Calculated properties

Zr₂As₂O (C2/m, no. 12) by PBEsol -> elastic Debye temperature θD 359.0 K
Pd₂AgAl (P4/mmm, no. 123) by PBEsol -> elastic Debye temperature θD 325.2 K
BaCuSbSe₃ (P2₁/m, no. 11) by PBEsol -> elastic Debye temperature θD 227.1 K
TaNb₃B₃C (Cm, no. 8) by PET-OMat-S (machine-learned potential) -> elastic Debye temperature θD 613.1 K
RuRhAl2 (P4/mmm) by PBEsol -> elastic Debye temperature θD 544.8 K
CuAl₃P₂Se₂ (P4̄m2, no. 115) by PBEsol -> elastic Debye temperature θD 379.5 K
Co3Pt6NiPd2 (P-1) by EAM (force field) -> elastic Debye temperature θD 291.0 K
Ca₃Al₂Te₆ (R3, no. 146) by PBEsol -> elastic Debye temperature θD 127.9 K
Al₇P₂As₄Sb (R3m, no. 160) by PBEsol -> elastic Debye temperature θD 390.7 K
CsCuTe (P63/mmc) by BEEF-vdW -> elastic Debye temperature θD 174.3 K
AgGeNO (Pmmn, no. 59) by HSE06 (remark: doubtful: it relaxed to a cell whose proportions differ from the given one's by over 8%) -> elastic Debye temperature θD 385.1 K
Ti₂MoGa₂ (C2/m, no. 12) by HSE06 (remark: doubtful: it relaxed to a cell whose proportions differ from the given one's by over 8%) -> elastic Debye temperature θD 418.8 K
Rb₂NbSeCl₅ (I4mm, no. 107) by optB88-vdW -> elastic Debye temperature θD 184.1 K
ZnAlGaSe₄ (I4̄, no. 82) by PET-OMAD-S (machine-learned potential) -> elastic Debye temperature θD 267.5 K
Ca₂H₂BrI (P4mm, no. 99) by PBEsol -> elastic Debye temperature θD 241.0 K
Hf2NbAs (P4/mmm) by HSE06 -> elastic Debye temperature θD 337.2 K
BAl₃P₃Sb (P3m1, no. 156) by HSE06 -> elastic Debye temperature θD 438.3 K
In₂B₂PSb₃ (P3m1, no. 156) by PBEsol -> elastic Debye temperature θD 255.6 K
Sn₂SiGe₃ (P3m1, no. 156) by PBEsol -> elastic Debye temperature θD 291.8 K
LuTeCl (P4/nmm, no. 129) by r2SCAN -> elastic Debye temperature θD 236.6 K
Na₂CdThTe₄ (P2/m, no. 10) by PBEsol -> elastic Debye temperature θD 152.7 K
Mg2Zn3S2Te3 (R3m) by PBEsol -> elastic Debye temperature θD 232.8 K
ZrNbCN (Pmma, no. 51) by PBEsol -> elastic Debye temperature θD 669.8 K
ScInGaN₃ (P3m1, no. 156) by PBEsol -> elastic Debye temperature θD 584.8 K